free-standing (100) slab of tetragonal (P42/nmc) Hf0.5Zr0.5O2 with 8 cation layers, indexed on a 3.6 × 3.6 × 5.2 Å cell, Hf and Zr in alternate planes, 2×1 cell, bare by r2SCAN on r2SCAN+rVV10 geometries (remark: not checked against measurements) → energy of the crystal that it was cut from relative to the bulk monoclinic (P21/c) phase 113.7 meV per cation
reaction AlH2(dmap)* → AlH(dmap)* + H* on Al/Ni-terminated NiAl(110), dmap: 1-dimethylamino-2-propoxide by rev-vdW-DF2 → Al-H distance in the transition state (breaking bond) 2.40 Å, magnitude of the transition state's imaginary frequency (rigid slab) 120 cm-1, net Bader charge on the adsorbate in the transition state -0.01 e, zero-point correction to the forward barrier -0.03 eV
gaseous CF2I2, name: difluorodiiodomethane by CCSD(T)//ωB97X-D3(BJ) (remark: not checked against measurements) → adiabatic ionization energy (the cation is rearranged) 9.55 eV, vertical electron affinity 0.66 eV, adiabatic electron affinity 1.65 eV, anion vertical detachment energy 2.52 eV
Ag2BiO3 (Pnna), r2SCAN structure, axes a < b < c by r2SCAN with spin–orbit coupling (remark: its Fermi surface is small, so slight doping could change this greatly) → product ρλ of resistivity and mean free path (constant mean free path, along a) 356 ×10⁻¹⁶ Ω m², product ρλ of resistivity and mean free path (constant mean free path, along b) 106 ×10⁻¹⁶ Ω m², product ρλ of resistivity and mean free path (constant mean free path, along c) 397 ×10⁻¹⁶ Ω m², product ρλ of resistivity and mean free path (constant mean free path, from the conductivity's mean over directions) 203 ×10⁻¹⁶ Ω m²
borophosphosilicate glass (Si28B6P4O75, B:P:Si = 3:2:14), reaction P=O + NH3 → P(NH2)-OH of one molecule with one P=O bond, at one 1.46 Å bond picked for a low product, with the attacked P bonded to 4 O, and the double bond's O to 1 P by r2SCAN+rVV10 (remark: this method missed its lab check on reaction energies; the glass is a bond-switching model; other bonds change too) → reaction energy (from the free gas and the empty glass, negative if favourable) -0.26 eV
the reaction Si3H8* + Cl* → SiH3SiH2SiH2* + HCl* on Si-terminated TiSi(210) (axes b < c < a) by r2SCAN+rVV10//rev-vdW-DF2 (remark: the same calculation in rev-vdW-DF2 missed its lab check; an adsorbate has partly split; a lower path, on which other bonds change too, may exist) → activation barrier from the separately adsorbed reactants 1.60 eV
unsupported 8-cation-layer HfO2 (011) slab cleaved from the monoclinic P21/c phase, with 1 H2O taken up on each face per 37 Å² cell by r2SCAN+rVV10 (remark: not checked against measurements) → effective coordination number in cation layer 1 (counted from the surface, mean of both faces) 5.8, effective coordination number in cation layer 2 (counted from the surface, mean of both faces) 6.7, effective coordination number in cation layer 3 (counted from the surface, mean of both faces) 6.8, effective coordination number in cation layer 4 (counted from the surface, mean of both faces) 6.7
gaseous Al(NH3)⁻, triplet, in loosely held pieces, anion of: amminealuminium by PBE0-D3(BJ)//ωB97X-D3(BJ) (remark: the singlet is spin-contaminated, so the true gap is probably about twice this) → electronic energy of the singlet relative to the triplet 0.14 eV
pristine iridium (111) substrate, P atom (in PH2; bonded to 2 H, and to 2 Ir of the surface) of reacted PH3 (split into PH2 (on Ir) and H (on Ir)), coverage 0.98 per nm² by r2SCAN ΔSCF on r2SCAN+rVV10 geometries (remark: its lab check passed, but had no case like this; other products may be lower) → core-level P 2p3/2 binding energy (from the Fermi level, calibrated to one measured line) 129.94 eV
regular network O atom close to the interface of amorphous HfO2 on amorphous In2O3, 1.6 Å into the amorphous In2O3 from interface 2, total charge +1, reaction: O-H → H on another O, sought towards the channel's middle by HSE06 + transition-state theory with a kT/h prefactor (remark: one path at one site in one model; the reactants have a lower arrangement; not checked against measurements) → log10 of the zero-point-corrected forward rate per second (at 125 °C) 9.5, log10 of the zero-point-corrected forward rate per second (at 400 °C) 11.1
bare α-Al2O3(0001), surface Al atom (bonded to 3 O, and to O of the adsorbate; 0.2 Å above the adsorbate-free surface's top heavy atom) beside reacted SiMe3(OH) (split into C2H7OSi (on Al and O) and CH3 (on Al)), coverage 0.73 per nm² by r2SCAN ΔSCF on r2SCAN+rVV10 geometries (remark: its lab check passed, but had no case like this; its calibration, in a metal, may not carry over; other products may be lower) → core-level Al 2p3/2 binding energy (from the vacuum level of the adsorbate-free surface, calibrated to one measured line) 78.65 eV
hydroxylated (001) surface of anatase TiO2, bearing 4.7 terminal OH groups per square nanometre, reaction O-H* + MoO2Cl2 → O-MoO2Cl* + HCl (first ligand exchange), 1.28 nm² cell by r2SCAN+rVV10 (remark: a more strongly bound state lies off this path) → zero-point correction to the activation barrier (from the adsorbed state) -0.02 eV, zero-point correction to the adsorption energy before reaction 0.04 eV
a-InGaZnO (In:Ga:Zn = 1:3:2), O atom (neighbours Ga at 1.80 Å (which has 4 O), In at 2.05 Å (5 O), Zn at 2.18 Å (5 O); 2.7 Å from the defect) at interstitial H (charge -1; as H on metal; nearest metals Zn at 1.6 Å, Ga at 1.8 Å, Zn at 2.8 Å, Zn at 2.9 Å and Ga at 2.9 Å) by LAK on r2SCAN geometries (remark: such values missed their lab check; a learned potential made the glass; usually not the lowest form at this charge) → quadrupole coupling C_Q of ¹⁷O 4.92 MHz, field-gradient asymmetry η 0.55
OH/H-terminated Si(100)-(2×1) (one of each per dimer, all OH on the same side of the dimer row), N atom (bonded to 2 C and Ta; N-C 1.45 to 1.46 Å, N-Ta 1.98 Å) of intact adsorbed Ta(NMe2)5, coverage 0.85 per nm² by PBEsol ΔSCF on r2SCAN+rVV10 geometries (remark: not checked against measurements) → core-level N 1s binding-energy shift (relative to N bonded to 2 C and Ta in gaseous Ta(NMe2)5, 1.45, 1.45 and 1.98 Å from its heavy neighbours) -0.65 eV
pristine (111) facet of Cu, ordered monolayer of the thiol C10H5F17S (R-SH → RS* + ½ H2, R = 1H,1H,2H,2H-perfluorodecyl), 3.64 molecules per nm², 2 per cell by rev-vdW-DF2 (remark: this kind of calculation missed its lab check; without the metal adatoms that real thiolates bind) → monolayer thickness (from the uncoated surface's top atom to the molecules', not counting H) 14.3 Å
pristine ruthenium (0001) substrate, C atom (bonded to 2 H, C and S) of intact adsorbed BuSH, coverage 0.99 per nm² by r2SCAN on r2SCAN+rVV10 geometries (remark: at best metastable, as a reacted form is lower) → Bader charge of C (ground state) -0.10 e, Bader charge of C (with the core hole, counting its charge) -1.08 e, adsorbate's gain of Bader electrons with the core hole (which overstates the charge transfer) 0.68